1. ZnNi3Sc3 (Cmcm): r²SCAN crystal density 5.60 g/cc, decomposition energy (negative if stable) 23 meV atom⁻¹, cohesive energy of the solid 4.39 eV atom⁻¹, electronic density of states at the Fermi level N(EF) 0.56 per eV per atom